{"compound": "H interstitial in amorphous In-Ga-Zn-O (In:Ga:Zn = 1:2:1)", "system": "mean over samples", "method": "HSE06 (relaxed in HSE06) + transition-state theory with r2SCAN prefactors", "remark": "a learned potential made the glass; the activation energy is too high, to judge by measurements", "log D (base 10, D in cm²/s) at 100 °C with E_F pinned at the CBM and trapping in the -1 charge state": -19.1, "log D (base 10, D in cm²/s) at 200 °C with E_F pinned at the CBM and trapping in the -1 charge state": -15.3, "log D (base 10, D in cm²/s) at 300 °C with E_F pinned at the CBM and trapping in the -1 charge state": -12.9, "log D (base 10, D in cm²/s) at 400 °C with E_F pinned at the CBM and trapping in the -1 charge state": -11.2}
{"compound": "o-HfO2", "space_group": "Pca2_1", "system": "N-Si pair (N_O–Si_Hf), in its lowest form at each charge", "method": "DFT-HSE06", "remark": "a charge isn't stable at this strain; not checked against measurements", "strain-induced shift in formation energy under +2% in-plane biaxial strain on (001), q = +1, E_F = E_VBM [meV]": -48}
{"compound": "clean (0001)-oriented α-Al2O3 slab", "system": "reaction Al* + Hhfac(g) → Al(hfac)* + H* (on O) at a top Al atom (originally bonded to 3 O), 1.37 nm² cell", "method": "ωB97M-V//r2SCAN+rVV10", "remark": "not checked against measurements", "reaction energy of the ligand's uptake [eV]": -3.04}
{"compound": "Si(111) whose top-layer Si atoms each carry one H", "system": "etch step (*Si)SiF3 + HF(g) + NH3(g) → *SiH + NH3(g) + SiF4(g) (HF breaking the last Si-Si back bond, with NH3 as the proton's relay; once the site has reacted with 2 HF), 1.15 nm² cell", "method": "HSE06-D3(BJ)//r2SCAN+rVV10", "remark": "r2SCAN+rVV10 missed its lab check on barriers", "activation energy from the adsorbed state [eV]": 0.44, "transition state energy with respect to the separated reactants [eV]": -0.46, "reverse activation energy from the adsorbed products [eV]": 1.51, "highest overall barrier between any state and a later state, with the desorption step counted [eV]": 0.44}
{"compound": "oxygen vacancy with incorporated nitrogen near the interface between amorphous HfO2 and the amorphous In3GaZn2O8 beneath it", "system": "0.0 Å into the amorphous HfO2 from interface 2", "method": "DFT-HSE06", "remark": "one site in one model", "net spin magnetic moment in charge state +4 [Bohr magnetons]": 1, "minimum bond length at the N atom (N–O bond), charge state +4 [angstrom]": 1.314, "IAO partial charge on N (charge state +4) [e]": 0.07, "max. Hirshfeld spin per atom (N, q = +4) [Bohr magnetons]": 0.44}
{"compound": "the gas-phase dissociation C5F12⁺ → CF3CF2CF2CF2CF2 + F⁺", "system": "parent molecule: perfluoropentane", "method": "ωB97M-V//ωB97X-D3(BJ)", "remark": "not checked against measurements", "ΔE_diss(0 K) [eV]": 10.92}
{"compound": "H-covered Ge(001)-2×1", "system": "neutral C atom on Ge's site, 1.28 nm² cell", "method": "rev-vdW-DF2//r2SCAN+rVV10", "remark": "r2SCAN+rVV10 missed its lab check", "E(layer 6) − E(layer 9) [eV]": -0.03}
{"compound": "bare CoSi2(111), ending in a Si-Co-Si trilayer", "system": "surface Co atom (bonded to 7 Si, and to Si of the adsorbate; 0.4 Å below the adsorbate-free surface's top heavy atom) beside reacted SiCl4 (split into Cl2Si (on Co) and 2 × Cl (on Co and Si)), coverage 0.91 per nm²", "method": "RPBE ΔSCF on r2SCAN+rVV10 geometries", "remark": "its lab check passed, but had no case like this; its calibration, in a metal, may not carry over; other products may be lower", "Co 2p3/2 core-level binding energy relative to E_F (calibrated against one experimental peak) [eV]": 778.99}
{"compound": "SiHBr* → SiH* + Br* on the Si-terminated Mo3Si(110) surface", "method": "harmonic transition-state theory on optB88-vdW//rev-vdW-DF2", "remark": "the same calculation in rev-vdW-DF2 missed its lab check on barriers", "200 °C forward rate constant, log10(k/s⁻¹)": 11.1, "300 °C forward rate constant, log10(k/s⁻¹)": 11.4, "400 °C forward rate constant, log10(k/s⁻¹)": 11.7, "common logarithm of the rate constant of the back reaction in s⁻¹ per site, at 300 °C and unit coverages": 10.3}
{"compound": "gas-phase dissociative ionization e⁻ + SiMeF2 → SiF2 + CH3⁺ + 2 e⁻", "method": "r2SCAN-D4//ωB97X-D3(BJ)", "remark": "not checked against measurements", "thermochemical threshold at 0 K [eV]": 12.09}
{"compound": "amorphous Si3N4 with surface densities of 4.3 NH2 and 4.3 NH per nm²", "system": "reaction [CH3O3S]* + Mo(CO)6 → [CH3O3S]Mo(CO)5* + CO at a full inhibitor layer of methanesulfonic acid (bound by MeSO3H + NH2* → CH3SO3* + NH3; 3.4 per nm²), 1.16 nm² cell, gas at 10 Pa", "method": "transition-state theory on HSE06-D3(BJ)//r2SCAN+rVV10", "remark": "not checked against measurements; its edge-sharing tetrahedra may be unusually reactive; one patch of a glass that a learned potential made; the slab has a lower form; with estimated vibrations", "activation energy for reaction out of the adsorbed state from the Arrhenius equation at 250 °C [eV]": 1.34, "log10 k_fwd (k_fwd in s⁻¹, adsorbed reactant) at 250 °C": 0.1, "log10 of the backward rate constant (s⁻¹) at 250 °C": 10.4, "log10 γ (γ = reaction probability per collision) at 250 °C": -10.6}
{"compound": "non-crystalline SiO2 with 4.1 surface OH groups per square nanometer", "system": "MoCl5 adsorbed on a full inhibitor layer of (tert-butyl)(dimethylamino)dimethylsilane (bound by SiMe2(tBu)(NMe2) + H* → SiC6H15* + C2H7N; 2.1 per nm²), less one molecule per cell,, 1.45 nm² cell, gas at 10 Pa", "method": "transition-state theory on HSE06-D3(BJ)//r2SCAN+rVV10", "remark": "not checked against measurements; one patch of a glass that a learned potential made; the slab has a lower form; with estimated vibrations", "log10 of the equilibrium fractional coverage by the intact molecule at 400 °C, ignoring reactions": -7.2}